According to DFT (PBEsol), YWAs$_3$ (space group P2$_1$/m, #11) ((001) plane strained biaxially by -0.5%) has a theoretical band gap of 0.00 eV.
At the r2SCAN meta-GGA level, FeNi3S4 (space group P-43m) (+2% biaxial strain in the (001) plane) shows an average DOS within approximately ±0.2 eV of the Fermi level of 0.513 states/eV per atom, a spin polarisation in the vicinity of the Fermi level of 53.23 % and a max. atomic spin moment m$_s$ of 2.004 μB.
According to HSE06 hybrid DFT, Ag$_2$CuAl$_6$ (space group Immm, #71) has a theoretical band gap of 0.00 eV.
At the r2SCAN+rVV10 level, Pt$_2$Re$_2$Se$_5$Te$_3$ (space group P3m1, #156) shows a total magnetic moment per atom of 0.11 μB per atom.
According to r2SCAN+SOC, Sn$_2$BAs (space group Cmcm, #63) has a formation energy per atom of 0.42 eV atom⁻¹.
At the PET-MAD-S 1.6 (machine-learned potential) level, YScSe (space group P4/nmm) shows a min. optical phonon freq. at Γ (imag. as negative) of 102.7 cm⁻¹.
According to optB88-vdW, Cd5HgO6 (space group C2/m) (remark: doubtful: it includes the strain energy of another functional's geometry) has a formation energy per atom of -1.18 eV atom⁻¹.
According to DFT (PBEsol), HfZr$_2$N$_2$ (space group Immm, #71) has a bulk modulus B$_0$ of 202 GPa.